DFT results

Compound, Symmetry, Theory, Enthalpy of formation [eV atom⁻¹]
Sr2Au3In, Fmmm, DFT (r2SCAN), -0.71
Cs2TiSe4, "C2/m, monoclinic", r²SCAN+rVV10, -1.27
CrCoAs2, "P-3m1, trigonal", DFT (r2SCAN), -0.29
C18H10Cd2N4O12, "C2/m, monoclinic", r²SCAN+rVV10, -0.50
YbCd4O(BO3)3, Cm, DFT (r2SCAN), -2.18
BaCaS2, "P63/mmc, hexagonal", r²SCAN+rVV10, -2.40
Y6Mg23, Fm-3m, DFT (r2SCAN), -0.07
CaNi4SbAs2, "P4/mmm, tetragonal", DFT (r2SCAN), -0.46
MnPt3Cu, "Cmcm, orthorhombic", DFT (r2SCAN), -0.41
Pt2InSi2, "C2/m, monoclinic", DFT (r2SCAN), -0.52
Sr2Ag5Al3, "Ibam, orthorhombic", DFT (r2SCAN), -0.23
Pd3AgHg2, "Cmmm, orthorhombic", DFT (r2SCAN), -0.21
Tl3Sc3ZrTe8, "R-3m, rhombohedral", r²SCAN+rVV10, -1.06
CsTlY2Se4, "P-6m2, hexagonal", r²SCAN+rVV10, -1.82
Y2MgAg5, I4/mmm, DFT (r2SCAN), -0.20
Zr4SbAs2P, "P-6m2, hexagonal", DFT (r2SCAN), -1.25
Y4ZnS2, "Cmcm, orthorhombic", DFT (r2SCAN), -1.44
TiMn6Sn6, "P6/mmm, hexagonal", DFT (r2SCAN), -0.06
LiTaIrAl, "F-43m, cubic", DFT (r2SCAN), -0.75
Tl2PaZr2Se6, "C2/m, monoclinic", r²SCAN+rVV10, -1.27
Al5Si, "Cm, monoclinic", DFT (r2SCAN), 0.13
AgBi3O6, "P2/m, monoclinic", DFT (r2SCAN), -0.97
La4PtSn, "P21/m, monoclinic", DFT (r2SCAN), -0.77
La3Pd2Si2N3, "I4/mmm, tetragonal", DFT (r2SCAN), -1.31
NiPd3Cu4, "P4/mmm, tetragonal", DFT (r2SCAN), -0.06
Pr2OCl3, "C2/m, monoclinic", r²SCAN+rVV10, -2.93
Sc6Co2Si, "Immm, orthorhombic", DFT (r2SCAN), -0.33
KVPO4·H2O, Pmn21, r²SCAN+U, -2.09
FrScPuSe5, "Cmcm, orthorhombic", r²SCAN+rVV10, -1.57
La2MgRh5B2, P4/mbm, DFT (r2SCAN), -0.66
YScAu, Pnma, DFT (r2SCAN), -0.73
Pu2AsCl2, "P-3m1, trigonal", r²SCAN+rVV10, -1.94